[r²SCAN+rVV10] clean (010) surface of β-Ga2O3, surface Ga atom (bonded to 5 O; 1.7 Å below the adsorbate-free surface's top heavy atom) beside reacted SiF4 (split into F3Si (on Ga and O) and F (on Ga)), surface coverage 0.73 nm⁻² (remark: the surface is metastable, as it has a lower form; other products may be lower): shortest Ga–O bond = 1.89 Å, length of the longest gallium–oxygen bond = 2.06 Å